* monoclinic ZrO2 (space group P2_1/c, no. 14), nearest-neighbor Cl_O–Si_Zr pair: HSE06 (remark: shallow levels aren't counted) lowest stable net charge -1 e
* orthorhombic O5 V2 (space group Cmcm, no. 63), H_i center: r2SCAN+rVV10 with HSE06 band edges (remark: further charges may be stable) number of unpaired electrons in the +1 charge state 0.00, number of unpaired electrons in the 0 charge state 1
* Sn(O1−xSx)2 (x = 0.131) (space group P4_2/mnm, no. 136), random alloy: r²SCAN energy of mixing 138.0 meV per atom, ΔH_mix/[x(1 − x)] 1.819 eV per shared site, density 6.44 g/cm3, unit-cell volume increase over the Vegard value 0.0 %
* orthorhombic SiS2 (110) surface (space group Ibam, no. 72), S-terminated, with S and 2 Si beneath: r2SCAN+rVV10 outward shift δz of outer S atoms with respect to mid-slab 0.05 Å